Simulation summary

Al2Ga4As3Sb3 (P3m1) was studied in DFT-LDA, where its formation energy equals -0.22 eV per atom.
C16 NiZr2 ([110] axis strained uniaxially by +1.5%) was studied in DFT (PBEsol), where its DOS within ~0.2 eV of EF equals 1.030 states/eV per atom, its energy relative to the unstrained structure equals 0.430 meV per atom and its σ (uniaxial, tension positive) equals 0.591 GPa.
NiRuW2 (Pmm2, orthorhombic) was studied in PET-OMat-S (machine-learned potential), where its mean atomic volume equals 14.3 A^3/atom.
Within DFT (PBEsol), ordered Ta0.25Nb0.75C (Pm-3m, cubic) is found to have a formation energy of -0.64 eV per atom.
Within r2SCAN meta-GGA, Fe2CrCSn (P4/mmm, tetragonal) ([001] axis strained uniaxially by -1.5%) (remark: without LO-TO splitting) is found to have a top zone-centre optical mode of 615 cm-1.
CoPtSi (F-43m, cubic) was studied in HSE06 hybrid DFT, where its lowest ω_opt(Γ) (< 0 if imaginary) equals 251.0 cm-1.
ZnLiCsSe2 (I-4m2, tetragonal) was studied in PBEsol+U, where its harmonic mean of the directional hole effective masses equals 0.543 m_e.
CsRbHOCl (P1) (+1.5% biaxial strain in the (001) plane) was studied in MACE-MPA-0 (machine-learned potential), where its lowest ω_opt(Γ) (< 0 if imaginary) equals 34.88 cm-1.
AlB4P3As2 (R3m) (at 1.5 GPa) was studied in revPBE0, where its theoretical energy band gap equals 1.56 eV.
CoSrSi6 (P4/mmm, tetragonal) was studied in r2SCAN meta-GGA, where its electrical resistivity at 300 K equals 28.6 micro-ohm cm.
B6As (R-3m) was studied in DFT (PBEsol), where its formation energy equals -0.17 eV per atom.
GaInCa6O2 (Fm-3m, cubic) was studied in N12, where its mean atomic volume equals 21.8 A^3/atom.
AuAg2Pt3Ca3Sr3 (C2, monoclinic) ((100) biaxial strain, ε = +1.2%) was studied in r2SCAN meta-GGA, where its longest Ag–neighbour distance in the first coordination sphere equals 3.385 Å and its εzz (z normal to the (100) plane) equals -0.817 %.
AgMg2Sb (Fm-3m, cubic) was studied in DFT (PBEsol) (remark: without LO-TO splitting), where its top zone-centre optical mode equals 196 cm-1.
Within r2SCAN meta-GGA, Al2AgAu2La (P-3m1, trigonal) is found to have a ρ0 × λ (∥ c) of 28.70 10⁻¹⁶ Ω m².
TiZr5N6 (P-3m1, trigonal) was studied in HISS, where its DOS within ~0.4 eV of EF equals 0.290 states/eV per atom.